| Formula | Symmetry | Method | N(E) within ~0.4 eV of E_F [states/eV per atom] |
|---|---|---|---|
| Au2BaInZn | F222 | r2SCAN+SOC | 0.497 |